Computed values

| crystal | symmetry | functional | result |
|---|---|---|---|
| trigonal Cl$_{6}$KLaPu | P$\bar{3}$1c | r2SCAN+rVV10 | conduction-band effective mass 27.00 mₑ |
| trigonal MgTe$_{2}$Zn | P3m1 | r2SCAN+rVV10 | conduction-band effective mass 0.15 mₑ |
| monoclinic Ba$_{2}$Cu$_{2}$Te$_{5}$Th | C2/m | r2SCAN+rVV10 shifted to the HSE06 gap | calculated absorption threshold measured from the band-gap energy 0.32 eV; direct absorption onset at α = 10 μm⁻¹ 2.40 eV; direct optical absorption coefficient α at λ = 589 nm 4.0 per μm; ideal solar cell efficiency η (thickness L = 0.5 μm, direct absorption) 16.9 % |
| KTi2Cl7 | P2_1/m, #11 | r2SCAN+U+rVV10 | Bader partial charge averaged over K sites 0.91 e; Bader partial charge averaged over Ti sites 1.90 e; Bader partial charge averaged over Cl sites -0.67 e |
| orthorhombic CrCuSe$_{3}$Sr | Cmcm | DFT (r2SCAN) | unsigned quadrupole coupling constant (QCC) of Cu 5.74 MHz; highest ν$_{NQR}$(Cu) 2.87 MHz; EFG V$_{zz}$ (Cr) 0.88 ×10²¹ V/m²; EFG asymmetry (Cr) 0.69; unsigned quadrupole coupling constant (QCC) of Cr 3.18 MHz; highest ν$_{NQR}$(Cr) 1.71 MHz |
| triclinic CuO$_{6}$Pd$_{3}$ | P1 | r2SCAN+U | Bader partial charge averaged over Cu sites 1.21 e; Bader partial charge averaged over Pd sites 1.33 e; Bader partial charge averaged over O sites -0.87 e |
| trigonal CoF$_{6}$KRh | P312 | r2SCAN+U | enthalpy of formation -2.31 eV/atom |
| triclinic C$_{14}$H$_{12}$Br$_{2}$O$_{2}$ | P$\bar{1}$ | r2SCAN+rVV10 | 4p orbital population per Br atom (occupied states) 5.0; bromine 4p band centre (filled states only, valence band top at zero) -2.62 eV |
| monoclinic Br$_{3}$Co | C2/m | r2SCAN+U+rVV10 | enthalpy of formation -0.36 eV/atom |
| Ac(SeO4)Cl | C2/m | DFT (r2SCAN) | energy above the convex hull 4 meV per atom; energy of cohesion 4.66 eV/atom; density ρ 4.92 g/cm^3; ΔH$_{f}$ (incl. SOC) -1.979 eV/atom |
| tetragonal LiMnRbTe$_{2}$ | I$\bar{4}$m2 | r2SCAN+rVV10 | calculated smallest valence-to-conduction band separation at the same k-point 2.28 eV; calculated SOC-corrected band gap 1.98 eV |
| orthorhombic Co$_{3}$Ga$_{9}$Y$_{2}$ | Cmcm | DFT (r2SCAN) | worst-axis ρ$_{0λ}$ 41.2 ×10⁻¹⁶ Ω m² |
| orthorhombic Cu$_{3}$LaSc | Cmcm | DFT (r2SCAN) | g(E$_{F}$) 0.82 per eV per atom |
| Sr4GeBi | C2/c | DFT (r2SCAN) | unsigned quadrupole coupling constant (QCC) of Bi 160 MHz; highest ν$_{NQR}$(Bi) 25.0 MHz |
| tetragonal La$_{3}$N$_{5}$Se$_{2}$Ta$_{2}$ | I4/mmm | DFT (r2SCAN) | mean La Bader volume 19.2 Å3; mean Ta Bader volume 9.9 Å3; mean N Bader volume 13.4 Å3; mean Se Bader volume 29.4 Å3 |
| tetragonal Au$_{5}$GaZn$_{4}$ | P4/mmm | DFT (r2SCAN) | Im ε$_{inter}$ at ħω = 0.5 eV 95; Im ε$_{inter}$ at ħω = 0.75 eV 39; Im ε$_{inter}$ at ħω = 1 eV 21; Im ε$_{inter}$ at ħω = 1.25 eV 18; Im ε$_{inter}$ at ħω = 1.5 eV 19; Im ε$_{inter}$ at ħω = 2 eV 18 |
| tetragonal Co$_{3}$YZr$_{2}$ | P4/mmm | DFT (r2SCAN) | d(log moment)/d(log volume) 1.46; bulk modulus −V(∂P/∂V) 114 GPa |
| tetragonal HfPd$_{4}$TiZn$_{2}$ | P4/mmm | DFT (r2SCAN) | volume per atom 15.4 Å³ per atom |
| Co3(C4O4)2(OH)2 | C2/m | hybrid DFT (HSE06) | calculated band gap 3.26 eV |
| tetragonal In$_{2}$MgSn | P4/mmm | DFT (r2SCAN) | L* 94; color coordinate a* -1; b* coordinate in CIELAB colour space 1; C*$_{ab}$ 2 |
| C10H10Cl2N2 | P-1 | r2SCAN+rVV10 | conduction-band effective mass 5.80 mₑ |
| BaAuSb3 | P21/m | r2SCAN+rVV10 | EFG V$_{zz}$ (Ba) -4.45 ×10²¹ V/m²; EFG asymmetry (Ba) 0.14; unsigned quadrupole coupling constant (QCC) of Ba 25.4 MHz; highest ν$_{NQR}$(Ba) 12.7 MHz |
| Zn2Ta2O7 | C2/c | DFT (r2SCAN) | effective mass of holes in the b direction 2.6 mₑ; effective mass of holes at 22° to the a-axis 3.1 mₑ; hole mass m$_{h}$ at 7 degrees from [101] 5.0 mₑ |
| tetragonal BiMnNa | P4/nmm | r2SCAN+rVV10 | unsigned quadrupole coupling constant (QCC) of Mn 5.43 MHz; highest ν$_{NQR}$(Mn) 1.63 MHz; EFG V$_{zz}$ (Bi) -2.36 ×10²¹ V/m²; EFG asymmetry (Bi) 0.00; unsigned quadrupole coupling constant (QCC) of Bi 24.1 MHz; highest ν$_{NQR}$(Bi) 4.02 MHz |
| triclinic Cr$_{2}$MnO$_{24}$P$_{6}$V$_{3}$ | P1 | r2SCAN+U | electron effective mass for density of states calculations 21 mₑ; conduction band effective density of states N$_{c}$ at 300 K 2.4e+21 per cm³; energy distance to the next-lowest conduction band with the same spin orientation 0.01 eV; effective mass of a hole (m*$_{h}$) 38 mₑ; hole DOS mass m$_{dh}$ 15 mₑ; effective density of states for holes at T = 300 K 1.5e+21 per cm³ |
| tetragonal CuFe$_{4}$Pd$_{5}$ | P4/mmm | DFT (r2SCAN) | mean Fe Bader volume 11.1 Å3; mean Pd Bader volume 16.2 Å3; mean Cu Bader volume 11.2 Å3 |
| VNi4Pd2 | P1 | DFT (r2SCAN) | volume per atom 12.1 Å³ per atom |
| rhombohedral In$_{6}$IrO$_{12}$ | R$\bar{3}$ | r2SCAN shifted to the HSE06 gap | refractive index n (λ → ∞) 2.40; ion-clamped dielectric constant 5.76; index of refraction at 589 nm 2.97; Δn(λ → ∞) 0.139; Δn at 589 nm 0.475; direct absorption onset at α = 1 μm⁻¹ 1.95 eV |
| tetragonal Ni$_{5}$Se$_{2}$Sn | I4/mmm | hybrid DFT (HSE06) | calculated band gap 0.00 eV |
| triclinic C$_{15}$H$_{21}$N$_{2}$P | P$\bar{1}$ | r2SCAN+rVV10 shifted to the HSE06 gap | refractive index n (λ → ∞) 1.74; ion-clamped dielectric constant 3.02; index of refraction at 589 nm 1.79; Δn(λ → ∞) 0.140; Δn at 589 nm 0.161; Abbe value 21 |
| monoclinic C$_{2}$O$_{6}$ScTl | C2/c | r2SCAN shifted to the HSE06 gap | direct absorption onset at α = 1 μm⁻¹ 5.65 eV; calculated absorption threshold measured from the band-gap energy 0.33 eV; direct absorption onset at α = 10 μm⁻¹ 6.05 eV; direct optical absorption coefficient α at λ = 589 nm 0.00 per μm; ideal solar cell efficiency η (thickness L = 0.5 μm, direct absorption) 0.0 % |
| tetragonal Mg$_{4}$MnTe$_{5}$ | I$\bar{4}$ | r2SCAN+rVV10 shifted to the HSE06 gap | refractive index n (λ → ∞) 2.27; ion-clamped dielectric constant 5.15; index of refraction at 589 nm 2.40; Δn(λ → ∞) 0.001; Δn at 589 nm 0.001; Abbe value 13 |